Simulation summary

Calculations on RhB2 (Pmmn, orthorhombic) with TM yield an electronic DOS in a window of about ±0.2 eV centered on the Fermi energy of 0.512 states/eV per atom.